| Crystal | Space group | System | Theory | Remark | Work function [eV] | experiment |
|---|---|---|---|---|---|---|
| Ti3Pb | - | (0001)-oriented slab, ca. 10 Å thick | r²SCAN | doubtful: the cells may be in different spin or electronic states, so their differences needn't come from the stated change | 4.25 | - |
| rhombohedral Ge2SiC | R3m | (11-20) facet, film thickness 7.1 Å | GGA-PBE | - | 4.56 | - |
| AlB2-type ZrB2 | - | (11-20) facet, film thickness 7.9 Å | LDA | - | 4.18 | ZrB2 (P6/mmm): work function = 3.69 eV (extrapolated to 0 K from linear high-temperature dependence) |
| B2 CoAl | - | (110) facet, film thickness 8.0 Å | GGA-PBE | - | 4.87 | - |
| rhombohedral FePd | R-3m | (11-20) facet, film thickness 5.4 Å | GGA-PBEsol | - | 4.28 | - |
| orthorhombic InS | Pnnm | (010) facet, film thickness 21.4 Å | PBE+D3 | - | 4.43 | - |
| orthorhombic CoNiSi4 | Pmmn | (100) facet, film thickness 5.7 Å | GGA-PBEsol | - | 4.97 | - |
| Ge2SSe | - | neutral Ge vacancy (next to 2 S and 1 Se) in a sheet, 32-atom cell | GGA-PBE | - | 5.02 | - |
| hcp Ni | - | (10-10) facet, film thickness 16.9 Å | GGA-PBEsol | - | 5.08 | Ni (Fm-3m): work function = 5.15 eV (clean metal electrode) |
| B2 FeRh | - | (110) facet, film thickness 12.6 Å | GGA-PBE | - | 4.79 | - |
| TiS2 | P-3m1 | sheet, 3 layers | PBE+D3(BJ) | - | 5.83 | - |
| tetragonal LiFeAs | P4/nmm | (100) facet, film thickness 5.6 Å | r2SCAN+rVV10 | doubtful | 4.17 | - |
| WMoGe2Si2 | Cmmm | (100) surface, 9.3 Å film | GGA-PBE | - | 4.36 | - |
| monoclinic Ti2SiGe3 | C2 | (100) facet, film thickness 8.6 Å | GGA-PBE | - | 4.06 | - |
| NiFe | R-3m | (10-10) surface, 4.3 Å film | GGA-PBEsol | - | 4.72 | - |
| Cd | - | (111) film, about 13 Å thick, with Sb for the outermost Cd | GGA-PBE | doubtful | 4.28 | - |
| orthorhombic NiGe | Pnma | (100) surface, 10.6 Å film | WC | - | 4.57 | - |
| rhombohedral Zr3N2 | R-3c | (0001) facet, film thickness 7.8 Å | r²SCAN | - | 4.47 | - |
| rhombohedral SnCdTe2 | R-3m | (11-20) facet, film thickness 6.7 Å | GGA-PBE | - | 4.57 | - |
| monoclinic MoSeTe | P21/m | atomically thin sheet, layer number N = 1 | GGA-PBE | - | 4.70 | - |
| NbSnS2Se2 | Cm | sheet, 1 layer | r2SCAN+rVV10 | doubtful | 5.43 | - |
| LiZn | - | (001)-oriented slab, ~7 Å thick, outermost Li replaced by Cd | GGA-PBE | - | 3.92 | - |
| Nb5Sb4 | I4/m | (001) surface, 3.6 Å film | GGA-PBEsol | - | 4.29 | - |
| Nb3W | Fm-3m | (110) surface, 4.6 Å film | GGA-PBE | - | 4.42 | - |